Task: estimate the DFT-r2SCAN result for a wurtzite Si0.5Ge0.5(11-20) slab (P6_3mc) (11.9 Å slab, dangling bonds saturated with H).
Answer: electron affinity 3.16 eV

Task: estimate the DFT-PBEsol result for an ordered CdSe0.5Te0.5(11-20) slab (P3m1) (d_slab = 4.4 Å).
Answer: calculated smallest direct gap 2.196 eV

Q: What does DFT-PBEsol give for Sn substituting for Al (6-fold site) in ScAl3O6 (P-3m1) (8.33% Sn)?
A: The calculated widest gap near the Fermi level is 2.394 eV and the calculated gap between filled and empty levels is 0.000 eV.

Q: What does Stillinger-Weber (force field) give for an ordered ZnS0.75Se0.25(010) slab (Cm) (d_slab = 9.8 Å)?
A: The surface energy is 1.10 J/m2.